Computed values

InO4Ta (Cmcm, No. 63), -2.4% equibiaxial strain in (001) by HSE → longest distance from Ta to its first shell of neighbours 1.882 Å, strain normal to the (001) plane 1.979 %
beta-TaNO (P21/c), at 10 GPa by HSE → longest distance from Ta to its first shell of neighbours 2.136 Å, change in volume -3.091 %
NiPtTa (C2/m, No. 12), +2% equibiaxial strain in (001) by r²SCAN → longest distance from Ta to its first shell of neighbours 2.886 Å, strain normal to the (001) plane -1.713 %
MoTaW5 (Fmm2, No. 42), -4.5% equibiaxial strain in (001) by r²SCAN → longest distance from Ta to its first shell of neighbours 2.847 Å, strain normal to the (001) plane 4.020 %
Hf3Si4Ta3 (Amm2, No. 38), +2% uniaxial strain parallel to [100] by r²SCAN → longest distance from Ta to its first shell of neighbours 2.749 Å, mean transverse strain -0.494 %
TaNiGa (Cmcm), -1% biaxial strain in the (010) plane by r²SCAN → longest distance from Ta to its first shell of neighbours 2.933 Å, strain normal to the (010) plane 1.399 %
TiTa3B4 (Pmm2), +1.2% uniaxial strain along [001] by r²SCAN → longest distance from Ta to its first shell of neighbours 2.634 Å, mean transverse strain -0.234 %
TaV2 (Cmmm, No. 65), +1.6% uniaxial strain parallel to [100] by r²SCAN → longest distance from Ta to its first shell of neighbours 3.127 Å, mean transverse strain -0.631 %